Simulation summary

formula	space group	system	theory	remark	result
w-aluminum nitride	-	Ge(Al)-C(N) associate, charge -1, spin 1/2, about Cs symmetry, nucleus: Ge with 1 C at 1.91 Å and 3 N at 2.02 to 2.05 Å, part of the defect and with the most spin	PBEsol on HSE06 geometries	this charge is never the stable one	germanium-73 quadrupole coupling constant (QCC) 79.5 MHz; Voronoi spin population of the atom 0.238 electrons
Pca2_1 ZrO2 (111) slab in vacuum (6 cation layers)	-	polar axis c, with 1 × (OH⁻ added on the positive face and H⁺ added on the negative face), doped with 1 Si for Zr per 46 Å² cell, dopants in the middle layers	r²SCAN+rVV10	not checked against measurements	Si dopant formation energy with α-cristobalite as the source and m-ZrO2 as the sink 2.106 eV per Si
gas-phase OA reaction Ir(hfac)(CO)2 + SiH2Cl2 ⟶ IrH(SiHCl2)(hfac)(CO)2	-	hfac: hexafluoroacetylacetonate	transition-state theory with Eckart tunneling on PW6B95-D3(BJ)//ωB97X-D3(BJ)	the same calculation in ωB97M-V missed its lab check on rates; may be far slower at low pressure	log₁₀[k∞(100 °C)/(cm³ molec⁻¹ s⁻¹)] -23.0; log₁₀[k∞(200 °C)/(cm³ molec⁻¹ s⁻¹)] -21.4; log₁₀[k∞(300 °C)/(cm³ molec⁻¹ s⁻¹)] -20.4; log₁₀[k∞(400 °C)/(cm³ molec⁻¹ s⁻¹)] -19.6
clean Mo(110)	-	band of the antisymmetric C-H stretch of CH3 bonded to C (6 modes per cell) at the reacting site after the step SiH3(NiPr2) → SiH3* + NiPr2*, A_cell = 1.1 nm²	rev-vdW-DF2	such values missed their lab check in r2SCAN+rVV10; the product may have lower forms	intensity-weighted ⟨ν̃_harm⟩ 3026 cm⁻¹
diamond cubic silicon	-	C(Si)-Bi(Si) associate, charge 0, spin 1/2, about C3v symmetry, nucleus: Si with 4 Si at 2.35 to 2.36 Å, 8.14 Å from the atom with the most spin, mean of 3 alike	DD-PBE0 on HSE06 geometries	the isotropic part lacks core polarization	²⁹Si Fermi contact term -18.3 MHz; ²⁹Si anisotropic HFCC A_aniso (A∥ = A_iso + 2A_aniso) -1.19 MHz
single manganese adatom on iridium (111) subjected to 3% in-plane biaxial compression	-	-	transition-state theory on r²SCAN+rVV10	not checked against measurements	single-path hopping rate in the most favorable direction at 25 °C 7e+09 s⁻¹; single-path hopping rate in the most favorable direction at 100 °C 2.2e+10 s⁻¹; single-path hopping rate in the most favorable direction at 250 °C 8.4e+10 s⁻¹
interstitial H near the interface of SiO2 on the polar faces of Al0.25Ga0.75N	-	Al0.25Ga0.75N(0001) metal face/a-SiO2 interface 1, 1.5 Å into the SiO2, coordinated to 1 O at q = +1, to 1 Ga at q = -1	HSE	one site in one model; a metastable level; the H stays a proton, with its electrons on the stack's own atoms; this method missed its lab check	thermodynamic charge-state transition energy (0/-1) measured from the valence band top of amorphous SiO2 2.66 eV; trap level (0/-1) below EC of a-SiO2 4.81 eV
clean Ru(0001)	-	surface Ru atom (bonded to H and 9 Ru; level with the adsorbate-free surface's top heavy atom) beside intact adsorbed Pt(MeCp)Me3, at a coverage of 0.99/nm²	r²SCAN on r²SCAN+rVV10 geometries	partly dissociated, with a bond stretched by over 18%; at best metastable, as a reacted form is lower	Bader effective charge of ruthenium in the ground state 0.03 e; net Bader charge of the core-ionized ruthenium atom, core-hole charge included -0.24 e
tetragonal (P42/nmc) ZrO2 with S on 1.56% of the anion sites	-	Zr32O63S supercell, zero stress	GGA-PBEsol	not checked against measurements; the tetragonal cell is distorted, and is tetragonal only on average; the atoms moved further after the cell was relaxed, which leaves some stress	direction-averaged optical permittivity 5.61
gaseous LaCl3(NHMe2)	-	name: trichloro(dimethylamine)lanthanum	binary-encounter-Bethe (BEB) theory on G0W0 levels//ωB97X-D3(BJ)	not checked against measurements	total electron-impact ionization cross section at 100 eV 23.4 Å²; total electron-impact ionization cross section at 200 eV 18.1 Å²; total electron-impact ionization cross section at 500 eV 10.4 Å²; total electron-impact ionization cross section at 1000 eV 6.24 Å²
α-cristobalite SiO2 (101) slab, Si-CH3 coverage 4.9 nm⁻²	-	etch step (*O)3Si(CH3) + HF(g) + NH3(g) → (*O)3SiF + CH4(g) + NH3(g) (HF replacing CH3, with NH3 as the proton's relay), 1.63 nm² slab model	HSE06-D3(BJ)//r²SCAN+rVV10 with a CCSD(T) cluster correction	r2SCAN+rVV10 missed its lab check on barriers	activation barrier relative to the adsorbed reactants 1.75 eV; relative TS energy (separated reactants = 0) 0.94 eV; backward barrier from the surface-bound products 2.94 eV
amorphous In-Zn oxide (In:Zn = 1:5)	-	O atom (bonded to 4 Zn; 3.48 Å from the defect) at an O vacancy holding one H (charge +1; as H on metal; the missing O was bonded to 4 Zn; nearest metals Zn at 1.9 Å, Zn at 2.0 Å, Zn at 2.1 Å, Zn at 3.1 Å and Zn at 3.1 Å)	HSE06 on r²SCAN geometries	such values missed their lab check; a learned potential made the glass	¹⁷O quadrupolar coupling constant C_Q 1.58 MHz
Ga7AlAs8	F-43m	Ta on Al's site, an ordered alloy	HSE	-	lowest stable charge state 0.00 e
reaction Ti(CH3)Cl3* + H* → Ti(CH3)Cl2* + HCl* on the Si/Ti-terminated Ti5Si3(0001) surface	-	-	harmonic transition-state theory on optB88-vdW//rev-vdW-DF2	the same calculation in rev-vdW-DF2 missed its lab check on barriers; the program warned about an electronic state; probably too high; no saddle, and the path may rise further	log10 of the forward rate constant in site⁻¹ s⁻¹ at 200 °C and unit coverages -22.7; log10 of the forward rate constant in site⁻¹ s⁻¹ at 300 °C and unit coverages -16.4; log10 of the forward rate constant in site⁻¹ s⁻¹ at 400 °C and unit coverages -12.0; log10 of the site-normalized backward rate constant in s⁻¹ at unit coverages, 300 °C -2.2
HfO2	Pca21	F on O's site next to Mg on Hf's site, charge 0, spin 1/2, on the O site with 3 Hf at a mean 2.10 Å, about C1 symmetry, nucleus: Hf with 7 O at 2.02 to 2.27 Å, 2.27 Å from the atom with the most spin	DD-PBE0 on HSE06 geometries	this charge is never the stable one; the electron may be partly the host's own	Voronoi spin population of the atom -0.011 electrons
Si-Si scission by NH2O⁻(aq) (Si model cluster: SiH2F-SiH3)	-	3 additional explicit water molecules, 1 M etchant, associative mechanism	B3LYP-D4/C-PCM	this method missed its lab check; rough, as its top isn't a saddle	Gibbs free energy increase at 25 °C between the two points that define the ωB97M-V barrier 64.7 kJ mol⁻¹
rutile tin dioxide	P42/mnm	Mn(Sn), charge -1, spin 2, about C2h symmetry, nucleus: O with 2 Sn at 2.04 Å and 1 Mn at 2.05 Å, 2.05 Å from the atom with the most spin, mean of 2 alike	PBEsol on HSE06 geometries	-	isotropic part of the ¹⁷O hyperfine tensor -12.8 MHz; ¹⁷O dipolar hyperfine coupling T (A∥ = a_iso + 2T) 0.36 MHz; ¹⁷O NQCC 6.49 MHz; Voronoi spin population of the atom 0.031 electrons
diamond(100)-(2×1), with one H on each dimer atom, after replacing 11.9 H per nm² by F	-	reaction H(surface) + HF(g) → F(surface) + H2(g), 1.01 nm² cell	RPBE//r²SCAN+rVV10	r2SCAN+rVV10 missed its lab check on metals	mean energy change of the reaction on going from zero to this coverage 1.11 eV; mean energy of reaction for raising the coverage from 7.9 per nm² to this value 1.50 eV
Si(OSiH3)(OH)2–OSiH3 + H2O (aqueous Si–O cleavage, SiO2 cluster model)	-	associative reaction in pure water with 4 more waters included explicitly	ωB97M-V/C-PCM//B3LYP-D4	this method missed its lab check	relative Gibbs energy of the pre-reactive complex (25 °C, separated reactants as zero) 15.5 kJ mol⁻¹; G_rel of the 1st TS (forming Si–O bond, 25 °C, zero at separated reactants) 62.1 kJ mol⁻¹; relative Gibbs energy of intermediate 1 (adduct, 25 °C, separated reactants = 0) 57.5 kJ mol⁻¹; ΔG(TS2, 2 H transfers) vs. separated reactants at 25 °C 89.2 kJ mol⁻¹; Gibbs free energy of the second intermediate (adduct) relative to the separated reactants at 25 °C 92.1 kJ mol⁻¹; Gibbs energy of the third reaction intermediate (adduct) minus the summed Gibbs energies of the individual reactants at 25 °C 72.7 kJ mol⁻¹
zinc-blende GaAs	F-43m	Te on As's site next to a vacancy of Ga, net spin 1 μB at charge -1 and 0 μB at charge -2	DD-r²SCAN	such values missed their lab check	effective vibrational quantum ħΩ at charge -1 along the generalized coordinate Q between charge states -1 and -2 11 meV; relaxation energy in charge state -2, from the equilibrium geometry of charge state -1 0.25 eV; Huang–Rhys factor in charge state -2, starting from the geometry of charge state -1 18; effective vibrational quantum ħΩ at charge -2 along the generalized coordinate Q between charge states -1 and -2 14 meV; PL band width W(0 K) for electron capture by the -1 state 0.16 eV
wurtzite gallium nitride	-	Li(Ga)-In(Ga) associate, charge 0, spin 1, about C1 symmetry, nucleus: Li with 4 N at 1.91 to 2.26 Å, part of the defect, 2.26 Å from the atom with the most spin	HSE	-	a_iso(⁷Li) -6.60 MHz; dipolar HFCC A_dip of ⁷Li (A∥ = A_iso + 2A_dip) -1.50 MHz; ⁷Li quadrupole coupling constant (QCC) 0.40 MHz; asymmetry parameter of the electric-field-gradient (EFG) tensor 0.38; Voronoi spin population of the atom 0.058 electrons; net s-electron spin within the atom's projector augmented-wave sphere -0.001 electrons
reaction (Cp)* → CHCHCHCHCH* on Al/Ru-terminated RuAl(110)	-	-	optB88-vdW//rev-vdW-DF2	the same calculation in rev-vdW-DF2 missed its lab check	reaction barrier measured from the adsorbed reactant 0.93 eV
amorphous Ga-Zn oxide (Ga:Zn = 2:1)	-	Ga atom (bonded to 4 O at 1.81 to 1.87 Å) (the higher in coupling of 2 such), defect-free, quenched sample 7	r²SCAN with semicore states	such values missed their lab check; a learned potential made the glass	⁷¹Ga QCC (C_Q) 13.2 MHz
pre-reaction complex of the gas-phase protolysis Al(OH)Cl2 + H2O → Al(OH)2Cl + HCl	-	in the singlet electronic state	ωB97X-D3(BJ)	-	r(Al–Cl) of the scissile bond 2.12 Å; MBO(Al–Cl) for the bond broken during the reaction 1.13; r(H–O) of the scissile bond 0.97 Å; MBO(H–O) for the bond broken during the reaction 0.94; Al–O separation for the bond created by the reaction 1.95 Å; Mayer bond order for the aluminum–oxygen bond established in the course of the reaction 0.56